Simulation summary

a-InZnO (In:Zn = 1:3), Zn atom (bonded to 4 O at 1.95 to 2.07 Å), defect-free, quenched sample 7
functional: r2SCAN with semicore states
remark: such values missed their lab check; a learned potential made the glass
quadrupole coupling C_Q of ⁶⁷Zn: -21.1 MHz

a-GaZnO (Ga:Zn = 1:5), Zn atom (bonded to 4 O; 2.77 Å from the defect) at an O vacancy (charge 0; the missing O was bonded to 1 Ga and 2 Zn; nearest metals Zn at 1.6 Å, Zn at 1.6 Å, Ga at 2.4 Å, Zn at 2.7 Å and Zn at 2.8 Å)
functional: r2SCAN
remark: such values missed their lab check; a learned potential made the glass
quadrupole coupling C_Q of ⁶⁷Zn: 19.4 MHz
field-gradient asymmetry η: 0.42

amorphous Ga-Zn oxide (Ga:Zn = 1:1), Zn atom (bonded to 4 O; 3.69 Å from the defect) at an O vacancy (charge 0; the missing O was bonded to 2 Ga and 1 Zn; nearest metals Ga at 1.2 Å, Ga at 1.7 Å, Zn at 2.7 Å, Ga at 3.1 Å and Zn at 3.3 Å)
functional: r2SCAN
remark: such values missed their lab check; a learned potential made the glass
quadrupole coupling C_Q of ⁶⁷Zn: 26.5 MHz
field-gradient asymmetry η: 0.47

a-InZnO (In:Zn = 1:1), Zn atom (with a share of the trapped electrons; neighbours O at 1.93, 1.98 and 2.05 Å; nearest metal In at 2.63 Å; 2.48 Å from the defect) at interstitial H (charge -1; as a hydroxyl; nearest metals Zn at 2.5 Å, Zn at 2.5 Å, In at 2.6 Å, In at 2.9 Å and In at 3.1 Å)
functional: HSE06 on r2SCAN geometries
remark: such values missed their lab check; a learned potential made the glass; it may ionize in a larger cell; metals trap two of the electrons, and in HSE06 such forms are almost never as stable as charge +1; includes a lasting rearrangement of the glass
quadrupole coupling C_Q of ⁶⁷Zn: -12.0 MHz
field-gradient asymmetry η: 0.87

a-InZnO (In:Zn = 1:2), Zn atom (bonded to 4 O; 3.10 Å from the defect) at interstitial H (charge -1; as a hydroxyl; nearest metals Zn at 2.5 Å, In at 2.8 Å, Zn at 2.9 Å, Zn at 3.1 Å and In at 3.1 Å)
functional: r2SCAN
remark: such values missed their lab check; a learned potential made the glass; it may ionize in a larger cell; metals trap two of the electrons, and in HSE06 such forms are almost never as stable as charge +1
quadrupole coupling C_Q of ⁶⁷Zn: -16.1 MHz
field-gradient asymmetry η: 0.88

a-InZnO (In:Zn = 1:5), Zn atom (bonded to 4 O; 2.64 Å from the defect) at an O vacancy (charge +2; the missing O was bonded to 2 In and 2 Zn; nearest metals In at 2.4 Å, In at 2.5 Å, Zn at 2.6 Å, Zn at 2.6 Å and Zn at 3.4 Å)
functional: LAK on r2SCAN geometries
remark: such values missed their lab check; a learned potential made the glass; the sign means little, as η is near 1
quadrupole coupling C_Q of ⁶⁷Zn: 26.2 MHz

a-InZnO (In:Zn = 2:1), Zn atom (bonded to 4 O; to 5 O without the defect; 2.44 Å from the defect) at an O vacancy (charge 0; the missing O was bonded to 1 In and 2 Zn; nearest metals Zn at 1.7 Å, In at 1.8 Å, Zn at 2.4 Å, In at 3.5 Å and In at 3.5 Å)
functional: LAK on r2SCAN geometries
remark: such values missed their lab check; a learned potential made the glass; includes a lasting rearrangement of the glass; the sign means little, as η is near 1
quadrupole coupling C_Q of ⁶⁷Zn: 24.7 MHz

amorphous In-Ga-Zn oxide (In:Ga:Zn = 5:1:6), Zn atom (bonded to 4 O at 1.92 to 1.99 Å), defect-free, quenched sample 5
functional: r2SCAN with semicore states
remark: such values missed their lab check; a learned potential made the glass
quadrupole coupling C_Q of ⁶⁷Zn: 21.4 MHz

a-In–Ga–Zn–O with cation ratio In:Ga:Zn = 1:1:4, Zn atom (bonded to 4 O; to 5 O without the defect; 3.72 Å from the defect) at interstitial H (charge +1; as a hydroxyl; nearest metals Zn at 2.4 Å, In at 2.5 Å, Zn at 2.5 Å, In at 2.6 Å and Zn at 2.7 Å)
functional: LAK on r2SCAN geometries
remark: such values missed their lab check; a learned potential made the glass; includes a lasting rearrangement of the glass
quadrupole coupling C_Q of ⁶⁷Zn: 22.9 MHz

amorphous InGaZnO4 (cooled at 270 K/ps), Zn atom (bonded to 4 O; 2.30 Å from the defect) at interstitial H (charge +1; as a hydroxyl; nearest metals Zn at 2.3 Å, Zn at 2.5 Å, Ga at 2.7 Å, Ga at 3.0 Å and In at 3.0 Å)
functional: HSE06 on r2SCAN geometries
remark: such values missed their lab check; a learned potential made the glass
quadrupole coupling C_Q of ⁶⁷Zn: 26.9 MHz

a-GaZnO (Ga:Zn = 1:2), Zn atom (bonded to 4 O; 2.49 Å from the defect) at an O vacancy (charge +2; the missing O was bonded to 1 Ga and 3 Zn; nearest metals Zn at 2.1 Å, Ga at 2.3 Å, Zn at 2.5 Å, Zn at 2.7 Å and Zn at 2.9 Å)
functional: LAK on r2SCAN geometries
remark: such values missed their lab check; a learned potential made the glass; includes a lasting rearrangement of the glass
quadrupole coupling C_Q of ⁶⁷Zn: 15.1 MHz

amorphous In-Zn oxide (In:Zn = 5:1), Zn atom (bonded to 5 O; 3.54 Å from the defect) at an O vacancy holding one H (charge -1; as H on metal; the missing O was bonded to 3 In; nearest metals In at 1.9 Å, In at 2.0 Å, In at 3.4 Å, In at 3.5 Å and Zn at 3.5 Å)
functional: r2SCAN
remark: such values missed their lab check; a learned potential made the glass; it may ionize in a larger cell; metals trap two of the electrons, and in HSE06 such forms are almost never as stable as charge +1
quadrupole coupling C_Q of ⁶⁷Zn: -24.6 MHz
field-gradient asymmetry η: 0.25

a-In–Ga–Zn–O with cation ratio In:Ga:Zn = 1:3:6, Zn atom (bonded to 4 O; 3.47 Å from the defect) at an O vacancy holding one H (charge -1; as H on metal; the missing O was bonded to 1 Ga and 3 Zn; nearest metals Zn at 1.5 Å, Ga at 1.7 Å, Zn at 2.0 Å, Zn at 2.3 Å and Ga at 3.4 Å)
functional: HSE06 on r2SCAN geometries
remark: such values missed their lab check; a learned potential made the glass; metals trap two of the electrons, and in HSE06 such forms are almost never as stable as charge +1
quadrupole coupling C_Q of ⁶⁷Zn: 16.2 MHz

a-In–Ga–Zn–O with cation ratio In:Ga:Zn = 2:1:3, Zn atom (bonded to 4 O; 3.91 Å from the defect) at interstitial H (charge -1; as H on metal; nearest metals Zn at 1.6 Å, In at 1.9 Å, Zn at 2.4 Å, Zn at 2.5 Å and Ga at 2.9 Å)
functional: HSE06 on r2SCAN geometries
remark: such values missed their lab check; a learned potential made the glass; usually not the lowest form at this charge
quadrupole coupling C_Q of ⁶⁷Zn: -14.0 MHz

a-GaZnO (Ga:Zn = 2:1), Zn atom (bonded to 5 O; 2.70 Å from the defect) at interstitial H (charge -1; as a hydroxyl; nearest metals Ga at 2.3 Å, Zn at 2.4 Å, Ga at 2.5 Å, Ga at 2.5 Å and Zn at 2.7 Å)
functional: r2SCAN
remark: such values missed their lab check; a learned potential made the glass; metals trap two of the electrons; includes a lasting rearrangement of the glass
quadrupole coupling C_Q of ⁶⁷Zn: 33.8 MHz
field-gradient asymmetry η: 0.38

amorphous In-Ga-Zn oxide (In:Ga:Zn = 1:2:1), Zn atom (bonded to 4 O; 3.89 Å from the defect) at interstitial H (charge -1; as H on metal; nearest metals Zn at 1.7 Å, Ga at 1.9 Å, Zn at 2.4 Å, Ga at 2.5 Å and In at 3.4 Å)
functional: HSE06 on r2SCAN geometries
remark: such values missed their lab check; a learned potential made the glass; usually not the lowest form at this charge
quadrupole coupling C_Q of ⁶⁷Zn: 18.4 MHz